Computed values

eskolaite (Cr2O3)
functional: HSE06+D3
remark: of the electrons alone, at long wavelengths
refractive index: 2.29
birefringence Δn: 0.0407
lab value: refractive index = 2.551 (at 589 nm, 298 K)